DFT results

gaseous ZrCl3(OtBu) (name: (tert-butoxo)trichlorozirconium) was studied in ωB97X-D3(BJ), where its Zr(center)–Cl(ligand) distance equals 2.343 angstrom, its R_Zr–O equals 1.858 angstrom, its angle Cl-Zr-Cl equals 111 ° and its bond angle ∠(Cl–Zr–O) equals 108 °.
gaseous ZrCl3(NH2)⁺ (doublet, cation of: amidotrichlorozirconium) was studied in ωB97X-D3(BJ), where its Zr(center)–Cl(ligand) distance equals 2.276 angstrom, its R_Zr–N equals 2.275 angstrom, its smallest angle between two Zr–Cl bonds at the same Zr atom equals 115 °, its largest angle subtended at Zr by two Cl atoms equals 116 °, its narrowest Cl–Zr–N angle equals 101 ° and its largest chlorine–zirconium–nitrogen bond angle equals 104 °.
Within ωB97X-D3(BJ), gaseous ZrCl2I⁻ (triplet, anion of: dichloroiodozirconium) (remark: a ground state's spin is unsure) is found to have a Zr(center)–Cl(ligand) distance of 2.429 angstrom, a R_Zr–I of 2.797 angstrom, an angle Cl-Zr-Cl of 132 ° and a bond angle ∠(Cl–Zr–I) of 114 °.
Within ωB97X-D3(BJ), the transition state for the gas-phase abstraction reaction ZrCl4 + H → ZrCl3 + HCl (doublet PES) is found to have a breaking zirconium–chlorine bond distance of 2.71 angstrom, a Mayer bond order (MBO) of the Zr–Cl bond being broken of 0.44, a bond-forming H···Cl distance of 1.34 angstrom and a Mayer bond order of the developing hydrogen–chlorine bond of 0.78.
Within ωB97X-D3(BJ), an intermediate of the gas-phase ligand exchange ZrCl4 + AlI3 → ZrCl3I + AlClI2 (singlet, with both the old and the new bonds) is found to have an interatomic distance R(Zr-Cl) for the bond cleaved during the reaction of 2.62 angstrom, a Zr-Cl Mayer bond order (bond broken by the reaction) of 0.52, an interatomic distance R(Al-I) for the bond cleaved during the reaction of 2.60 angstrom, an Al-I Mayer bond order (bond broken by the reaction) of 0.67, a r(Zr–I) for the bond made in the reaction of 2.84 angstrom and a Mayer bond order of the new Zr–I bond made by the reaction of 0.73.
the pre-reaction complex of the gas-phase ligand exchange ZrCl4 + Al(CH3)3 → Zr(CH3)Cl3 + Al(CH3)2Cl (multiplicity = 1) was studied in ωB97X-D3(BJ), where its interatomic distance R(Zr-Cl) for the bond cleaved during the reaction equals 2.61 angstrom, its Zr-Cl Mayer bond order (bond broken by the reaction) equals 0.52, its interatomic distance R(Al-C) for the bond cleaved during the reaction equals 2.01 angstrom, its Al-C Mayer bond order (bond broken by the reaction) equals 0.79, its r(Zr–C) for the bond made in the reaction equals 2.59 angstrom and its Mayer bond order of the new Zr–C bond made by the reaction equals 0.39.
the metathesis reaction ZrCl4 + AlH3 → ZrHCl3 + AlH2Cl in the gas phase was studied in ωB97X-D3(BJ), where its Zr–Cl interatomic distance for the bond that reacts in the first reactant equals 2.31 angstrom, its Zr–Cl Mayer bond order in the first reactant (reacting bond) equals 1.12, its atomic charge of Zr in the first reactant from Hirshfeld population analysis equals 0.63 e, its Al–H interatomic distance for the bond undergoing reaction in the second reactant equals 1.59 angstrom, its Al–H Mayer bond order in the second reactant (reacting bond) equals 0.95 and its q_Hirshfeld(Al) in reactant 2 equals 0.49 e.
Within ωB97X-D3(BJ), gaseous ZrCl(OEt)⁻ (doublet, anion of: chloro(ethoxo)zirconium) is found to have a R_Zr–Cl of 2.455 angstrom, a R_Zr–O of 1.951 angstrom and a bond angle ∠(Cl–Zr–O) of 179 °.